Computed values

A neutral missing lead atom in CaPb₄S₅ (space group I4/m, No. 87) (30-atom cell, chemical potentials of the pure elements) was studied in HSE06 hybrid DFT (remark: doubtful: it includes the strain energy of another functional's geometry), where its defect formation energy equals 3.01 eV.
Within SG4, a neutral native carbon interstitial in TiNbGaC (space group P-6m2, No. 187) (32-atom cell, chemical potentials of the pure elements) (remark: doubtful: it includes the strain energy of another functional's geometry) is found to have a defect formation energy of 2.35 eV.
Within rMS-RPBEl, a neutral missing platinum atom (site 2 of 6) in W₃Pt₁₁ (space group Pm, No. 6) (Pt-rich case, periodic cell with 28 atoms) (remark: doubtful: it includes the strain energy of another functional's geometry) is found to have a defect formation energy of 2.06 eV.
Within HSE06 hybrid DFT, a neutral missing strontium atom (20-fold site) in SrPd₂Zn (space group C2/m, No. 12) (36-atom cell, chemical potentials of the pure elements) (remark: doubtful: it includes the strain energy of another functional's geometry) is found to have a defect formation energy of 1.41 eV.